[rev-vdW-DF2] solid Ru(C7H9O2)3 (C7H9O2 has SMILES CC(=O)C1=C([O-])CCC1), molecular solid, P21/c, 4 f.u. per primitive cell, assumed isostructural with the aluminum analogue: mean distance between bonded ruthenium and oxygen atoms = 2.011 Å, minimum intermolecular C–H distance = 2.49 Å, minimum intermolecular O–H distance = 2.25 Å, shortest intermolecular d(H···H) = 2.13 Å